{"formula": "Sc4IrCoNi2", "sg": "R-3m", "case": "(11-20) surface, 8.9 Å film", "xc": "HSE", "remark": "doubtful: it includes the strain energy of another functional's geometry", "surface formation energy [J/m^2]": 1.59}
{"formula": "hexagonal LaH₃O₃", "case": "(0001) face, 5.7 Å film", "xc": "HSE", "surface formation energy [J/m^2]": 0.61}
{"formula": "Cr₂Rh₃", "sg": "I4/mmm", "case": "(001) face, 9.1 Å film", "xc": "GGA-PBEsol", "surface formation energy [J/m^2]": 2.31}
{"formula": "Re₃Ru", "sg": "Imm2", "case": "(100) face, 6.8 Å film", "xc": "r²SCAN", "surface formation energy [J/m^2]": 3.50}
{"formula": "ScPd₂Sn", "sg": "P6₃/mmc", "case": "(10-10) face, 11.6 Å film", "xc": "GGA-PBEsol", "surface formation energy [J/m^2]": 1.70}
{"formula": "V₃Cr", "sg": "Immm", "case": "(010) face, 8.3 Å film", "xc": "PET-OMat-S (machine-learned potential)", "surface formation energy [J/m^2]": 2.59}
{"formula": "Sc₆SbSe₅", "sg": "C2/m", "case": "(010) face, 17.4 Å film", "xc": "HSE", "remark": "doubtful: it includes the strain energy of another functional's geometry", "surface formation energy [J/m^2]": 0.80}
{"formula": "Mn₂Al₃Si₂", "sg": "Cm", "case": "(010) face, 7.5 Å film", "xc": "r²SCAN", "remark": "doubtful", "surface formation energy [J/m^2]": 1.55}